| formula | case | theory | remark | out-of-plane polar cation–anion displacement in cation layer 1 [angstrom] | out-of-plane polar cation–anion displacement in cation layer 2 [angstrom] | out-of-plane polar cation–anion displacement in cation layer 3 [angstrom] | out-of-plane polar cation–anion displacement in cation layer 4 [angstrom] | out-of-plane polar cation–anion displacement in cation layer 5 [angstrom] | out-of-plane polar cation–anion displacement in cation layer 6 [angstrom] |
|---|---|---|---|---|---|---|---|---|---|
| zero-bias junction of FE HfO2(001) (Pca2_1) with Ti-terminated TiN(111) on both sides | 8 cation planes thick, rock-salt TiN strained to fit the film, abrupt single-domain model, polarization counted from cubic fluorite, with 1 O added for each outermost cation at its top interface, polarized away from the top interface, planes counted from the interface that the polarization points away from | r²SCAN+rVV10 | not checked against measurements | 0.30 | 0.26 | 0.27 | 0.28 | 0.28 | 0.28 |
| a shorted capacitor of wurtzite GaN (0001) between SrO-ended SrVO3(001) electrodes | 8 cation planes thick, cubic perovskite SrVO3 strained to fit the film, abrupt single-domain model, planes counted from the interface that the polarization points away from | r²SCAN+rVV10 | not checked against measurements; an electrode reconstructed | 0.64 | 0.59 | 0.59 | 0.59 | 0.59 | 0.59 |